Calculations on platinum (Pt) with optB86b-vdW yield a spin moment of Pt of 0.00 μB.